First-principles data

* (0001)-oriented wurtzite-phase ZnO, surface-hydroxylated to 5.6 bridging OH groups/nm², C atom (in C4H10Al; bonded to 3 H and C; 4.0 Å above the adsorbate-free surface's top heavy atom) of reacted AlEt3 (split into C4H10Al (on O) and C2H5 (on Zn)), coverage 0.92 × 10¹⁴ cm⁻²: r2SCAN on r2SCAN+rVV10 geometries (remark: the slab has an unscreened polarization field; other products may be lower) Bader effective charge of carbon in the ground state 0.00 e, Bader atomic charge q(C) in the core-hole final state, hole charge counted -1.09 e, ΔN_Bader of the adsorbate (core-hole state minus ground state, overestimates charge transfer) 0.17
* OCCH2CC(O)O adsorbed on Ir(100): rev-vdW-DF2 nearest surface Ir distance from adsorbate C 2.06 Å, nearest surface Ir distance from adsorbate O 2.10 Å, longest O–C bond in the adsorbed species 1.42 Å, d_max(C-C) within the adsorbate 1.53 Å, longest C–H bond in the adsorbed species 1.11 Å
* amorphous InGaZnO4 with 6.9 OH per nm², band of the O-H stretch of OH bonded to Ga (one mode per cell) at the reacting site after the step O-H* + O-AlMe2* → (O)2AlMe* + CH4 (earlier: AlMe3 monomer binds at O-H and loses Me as CH4), 1.2 nm² cell: r2SCAN+rVV10 (remark: such values missed their lab check in r2SCAN+rVV10; one small patch, and a learned potential made the glass; noisy force constants; the product may have lower forms) wave number (harmonic) 3811 cm^-1, anharmonicity-corrected wavenumber (Morse model) 3626 cm^-1, harmonic band position after H → D exchange 2775 cm^-1
* wurtzite AlN in P63mc, Be on Al's site, charge 0, spin 1/2, about C3v symmetry, nucleus: N with 1 Be at 1.72 Å and 3 Al at 1.89 to 1.91 Å, 3.23 Å from the atom with the most spin, mean of 3 alike: HSE06 ¹⁴N principal hyperfine coupling constant (smallest in magnitude) 0.75 MHz, ¹⁴N principal hyperfine coupling constant (middle by magnitude) 0.77 MHz, principal ¹⁴N hyperfine coupling constant of largest magnitude 5.11 MHz, core spin-polarisation contribution to the ¹⁴N Fermi contact term -1.32 MHz
* the gas-phase protolysis AlH(CH3O)(CH3) + CH3OH → AlH(CH3O)2 + CH4: transition-state theory with Eckart tunneling on ωB97M-V//ωB97X-D3(BJ) (remark: this method missed its lab check on rates; overstated, as the saddle lies below the reactants) log10 P_rxn (per collision, T = 100 °C, high-pressure limit) -3.8, log10 P_rxn (per collision, T = 200 °C, high-pressure limit) -4.1, log10 P_rxn (per collision, T = 300 °C, high-pressure limit) -4.3, log10 P_rxn (per collision, T = 400 °C, high-pressure limit) -4.4
* dissociative ionization of gaseous TaF5(AsH3) by electron impact to give TaF5 + AsH3⁺ + 2 e⁻: CCSD(T)//ωB97X-D3(BJ) (remark: not checked against measurements) thermodynamic threshold energy at 0 K 10.14 eV
* SiH(CH3)3 adsorbed on Cl-precovered Mo(110) with 8.0 Cl atoms per nm², A = 1.12 nm²: optB88-vdW//rev-vdW-DF2 (remark: the same calculation in rev-vdW-DF2 missed its lab check on clean surfaces; an adsorbed state may be short-lived; it may split as it lands) adsorption energy penalty vs. the clean surface (positive = weaker binding) -0.01 eV
* amorphous In-Zn oxide (In:Zn = 2:1), In atom (neighbours O at 2.06, 2.09, 2.09, 2.09 and 2.28 Å; nearest metal In at 3.25 Å; 2.26 Å from the defect) at an O vacancy (charge +2; the missing O was bonded to 3 In and 1 Zn; nearest metals In at 2.3 Å, In at 2.3 Å, In at 2.6 Å, Zn at 2.7 Å and In at 3.3 Å): LAK on r2SCAN geometries (remark: such values missed their lab check, which had only other elements; a learned potential made the glass; includes a lasting rearrangement of the glass) C_Q (e²qQ/h) of ¹¹⁵In -207 MHz, electric field gradient asymmetry parameter 0.22